Simulation summary

compound; system; method; remark; 1-standard-deviation spread of the In 3d XPS chemical shift over the 28 sites at which that atom is indium [eV]
amorphous indium-gallium oxide (1:2 In:Ga); "metal with a share of the trapped electrons at an O vacancy holding one H (charge -1; with two electrons trapped on metals)"; r2SCAN ΔSCF; "not checked against measurements; a learned potential made the glass; some sites may ionize in a larger cell; some sites aren't minima in HSE06; some sites include a lasting rearrangement of the glass; most sites are probably less stable than at charge +1"; 0.27